isolated Mn adatom at the A step of stepped Os(0001) (square microfacet) / RPBE (remark: the same calculation in r2SCAN+rVV10 missed its lab check on metal adatoms) / atomic adsorption energy at the ascending step edge, relative to the free atom (negative if bound): -4.102 eV
a single Nb adatom at a close-packed step of Ir(100) / RPBE (remark: the same calculation in r2SCAN+rVV10 missed its lab check on metal adatoms) / atomic adsorption energy at the ascending step edge, relative to the free atom (negative if bound): -7.928 eV
isolated Ni adatom at the A step of stepped Al(111) (square microfacet) / r²SCAN+rVV10 (remark: this method missed its lab check on metal adatoms; the adatom is metastable, as it's lower once it enters or rearranges the surface) / atomic adsorption energy at the ascending step edge, relative to the free atom (negative if bound): -5.150 eV
a single Rh adatom at a B step (with a triangular microfacet) of Ag(111) / r²SCAN+rVV10 (remark: this method missed its lab check on metal adatoms; the adatom is metastable, as it's lower once it enters or rearranges the surface) / atomic adsorption energy at the ascending step edge, relative to the free atom (negative if bound): -3.749 eV
isolated Bi adatom at the A step of stepped Cu(111) (square microfacet) / RPBE (remark: the same calculation in r2SCAN+rVV10 missed its lab check on metal adatoms) / atomic adsorption energy at the ascending step edge, relative to the free atom (negative if bound): -3.073 eV
isolated Cu adatom at the A step of stepped Mg(0001) (square microfacet) / PBEsol (remark: the same calculation in r2SCAN+rVV10 missed its lab check on metal adatoms; the adatom is metastable, as it's lower once it enters or rearranges the surface) / atomic adsorption energy at the ascending step edge, relative to the free atom (negative if bound): -3.558 eV
single Ni adatom at a close-packed step of fcc Co(100) / RPBE (remark: the same calculation in r2SCAN+rVV10 missed its lab check on metal adatoms) / atomic adsorption energy at the ascending step edge, relative to the free atom (negative if bound): -3.970 eV
a single Ag adatom at an A step (with a square microfacet) of Pt(111) / r²SCAN+rVV10 (remark: this method missed its lab check on metal adatoms; the slab's magnetism may be an artefact) / atomic adsorption energy at the ascending step edge, relative to the free atom (negative if bound): -3.649 eV